Calculated properties

[r2SCAN] Mg3Hf2TiN6 (C2/m): volume = 11 Å³ per atom
[DD-r2SCANH] monoclinic K2TeS3 (P2_1/c), Sb substituting for Te, 1/4 substitution (remark: doubtful): calculated widest gap near the Fermi level = 2.202 eV